DFT results

Within r2SCAN+U with independent particles and r2SCAN+U's gap, at 1150 nm, calcite-type FeBO3 (gap: own, wavelength: 1150, thickness: 200) is found to have a refractive index at 1150 nm (for photon energies below the direct gap) of 2.20 and a Δn at 1150 nm (for hν < direct E_g) of 0.077.